a mean-field microkinetic model on rev-vdW-DF2 (worse than guessing on published processes) gives thermal ALD Rh on Rh(211), pulse sequence [RhCl(PF₃)₂]2 → NH₃ (doses: 10 Pa for 2 s then 100 Pa for 10 s, with 5 s purges) (remark: this model missed its lab check; every site acts as a step edge in the model; self-limited growth; growth may be false, as it's under a layer whose volatility is assumed) a net areal density of Rh atoms added per cycle at 100 °C of 3.9 atoms/nm².